Computed values

Within r2SCAN+U, Na2CuO2 (Cmc2_1) is found to have a G-modulus of 28 GPa and an E of 76 GPa. epidote (Ca2FeAl2Si3O12(OH)) was studied in r2SCAN+U, where its volume equals 10 Å^3/atom. Within r2SCAN+rVV10, GeTeS (Cc) is found to have a volume of 31 Å^3/atom. Li6Mn2ON2S (Pc) was studied in HSE06, where its theoretical bandgap energy equals 1.4 eV. Cu4Nb3WO12 (R-3) was studied in r²SCAN, where its ΔH_f equals -2.0 eV/atom. Within r2SCAN+rVV10, Au2HfS3 (Pm) is found to have a volume of 21 Å^3/atom. Within r²SCAN, MgNiAl5 (P4mm) is found to have a net magnetic moment μ of 0.0 Bohr magnetons per atom. Ga2GeSb (Cm) was studied in r2SCAN+rVV10, where its ΔH_f equals -0.1 eV/atom. Within GW (G0W0 from r2SCAN), CsRbAg2(NO3)2F2 (P-6m2) is found to have a theoretical bandgap energy of 4.9 eV. Within r2SCAN+rVV10, Al3CO2 (P3) (no spin) is found to have a ΔH_f of -1.8 eV/atom. Within GGA-PBEsol, Zr3Co (Cmcm) is found to have a net magnetic moment μ of 0.0 Bohr magnetons per atom. Cs3NaAu4 (I-43m) was studied in HSE06, where its theoretical bandgap energy equals 1.9 eV. Hf2ON2 (Immm) was studied in HSE06, where its theoretical minimum vertical gap between the valence and conduction bands equals 1.91 eV, its ρ equals 9.79 g/cm³ and its energy above the convex hull of competing phases equals 132 meV per atom. Within r²SCAN, Sr3YFeN4 (P2_1/m) is found to have a max. atomic moment of 2.22 μ_B, a saturation magnetisation μ_0M_s of 0.00 T and an energetic preference for ferromagnetism over the lowest-lying alternative ordering of -8 meV per magnetic atom. BiCu4O4 (I4/mmm) was studied in r2SCAN+rVV10, where its net magnetic moment μ equals 0.0 Bohr magnetons per atom. BaMn2Cu3GeAs2 (P4mm) was studied in r²SCAN, where its bulk modulus B_0 equals 66 GPa. Within r2SCAN+rVV10, MnTaNb2S6 (P-3m1) is found to have a ρ of 5.33 g/cm³, an energy above the convex hull of competing phases of 175 meV per atom, a cohesive energy of 5.53 eV/atom and an electronic DOS g(E_F) of 0.20 per eV per atom. Within HSE06, CaB4O7 (P4_12_12) is found to have a theoretical minimum vertical gap between the valence and conduction bands of 8.83 eV and a ρ of 3.35 g/cm³. Ga2O2(SeO3) (P-1) was studied in r2SCAN+rVV10, where its ΔH_f equals -1.6 eV/atom. Within r2SCAN+rVV10, a (310)-oriented surface of phoenicochroite (Pb2CrO5) (no spin) is found to have a surface energy σ of 0.5 J m⁻². Within r²SCAN, MgGa2TiO6 (P2/c) is found to have a ΔH_f of -2.6 eV/atom. Within r2SCAN+rVV10, YScHfSe5 (P3m1) is found to have a theoretical bandgap energy of 1.2 eV. FeGa2Te5 (Pmma) was studied in r2SCAN+rVV10, where its ρ equals 5.90 g/cm³, its energy above the convex hull of competing phases equals 68 meV per atom, its cohesive energy equals 3.15 eV/atom and its electronic DOS g(E_F) equals 0.17 per eV per atom. PaNi (Cmcm) was studied in r²SCAN, where its ΔH_f equals -0.3 eV/atom.